Simulation summary

CaYMg2 [Fm-3m] was studied in r2SCAN, where its wavelength at the reflectance minimum equals 400 nm and its reflectivity at the bottom of the spectral dip equals 40 %.